{"formula": "GeS₂ with an amorphous structure", "case": "reaction S-S + HBr → S-Br + H-S of one molecule with one S-S bond, at one 2.06 Å bond picked as typical, with the attacked S bonded to 1 S and 1 Ge, and the leaving S to 1 S and 1 Ge at an angle of 94° to the bond, in the product", "xc": "r2SCAN+rVV10", "remark": "a learned potential made the glass", "QTAIM charge of the attacked S center [e]": -0.24, "Bader effective charge of the departing S atom [e]": -0.24, "AIM charge on the bromine atom from the reactant molecule [e]": -0.16, "q_Bader(transferred H) [e]": 0.00}